* vapor-phase ligand metathesis of GaF3 with Si2H6 giving GaHF2 and SiH3SiH2F: CCSD(T)//ωB97X-D3(BJ) (remark: not checked against measurements) H(products) − H(reactants) at 298 K -62.1 kJ/mol
* the gas-phase reaction CoCp(CO) + SiH3OH → CoH(OSiH3)Cp(CO), second reactant: a molecular model of a lone silanol, in its smallest model; surface modeled: silica: r²SCAN-D4//ωB97X-D3(BJ) (remark: not checked against measurements) H(products) − H(reactants) at 298 K -19.7 kJ/mol
* gas-phase reaction B(OEt)3 → BH(OEt)2 + MeCHO: r²SCAN-D4//PBE0-D3(BJ) (remark: not checked against measurements) molar enthalpy of reaction, Δ_rH_m, at 298 K 187.9 kJ/mol
* gas-phase reaction SiH3Cl → SiH2Cl + H: optB88-vdW//PBE0-D3(BJ) (remark: not checked against measurements) 298 K enthalpy of reaction 371.8 kJ/mol
* the gas-phase reaction AlH2(CH3CH(CH3)O) → AlH3 + CH3C(CH3)O: optB88-vdW//PBE0-D3(BJ) (remark: the same calculation in ωB97M-V missed its lab check) 298 K enthalpy of reaction 177.9 kJ/mol
* gas-phase reaction BF3 + H2O → BF2(OH) + HF: ωB97M(2)//PBE0-D3(BJ) molar enthalpy of reaction, Δ_rH_m, at 298 K 9.1 kJ/mol
* gas-phase reaction AlMe2(NiPr2) → AlHMe2 + iPrN=CMe2: ωB97M(2)//PBE0-D3(BJ) (remark: not checked against measurements) molar enthalpy of reaction, Δ_rH_m, at 298 K 156.0 kJ/mol
* gas-phase reaction MoCl6 + NH3 → MoCl5(NH2) + HCl: ωB97M-V//PBE0-D3(BJ) (remark: not checked against measurements) molar enthalpy of reaction, Δ_rH_m, at 298 K -17.6 kJ/mol, Gibbs free energy of reaction at 298 K and 1 bar -23 kJ/mol, Gibbs free energy of reaction at 500 K and 1 bar -27 kJ/mol, Gibbs free energy of reaction at 700 K and 1 bar -32 kJ/mol
* the gas-phase reaction Nb(NMe2)5 + H2O → Nb(NMe2)4(OH) + HNMe2: CCSD(T)//PBE0-D3(BJ) (remark: not checked against measurements) molar enthalpy of reaction, Δ_rH_m, at 298 K -37.3 kJ/mol
* homogeneous gas-phase silylation step MoO2F2 + Si2H6 → MoO2(SiH3)F + SiH3F: CCSD(T)//ωB97X-D3(BJ) (remark: not checked against measurements; a species has a lower, rearranged form) H(products) − H(reactants) at 298 K -26.1 kJ/mol
* gas-phase reaction BHBr2 → BHBr + Br: r²SCAN+rVV10//PBE0-D3(BJ) (remark: not checked against measurements) 298 K enthalpy of reaction 420.8 kJ/mol
* vapor-phase ligand metathesis of PtCl2(CO)2 with AlH3 giving PtHCl(CO)2 and AlH2Cl: PW6B95-D3(BJ)//ωB97X-D3(BJ) (remark: not checked against measurements) H(products) − H(reactants) at 298 K -138.5 kJ/mol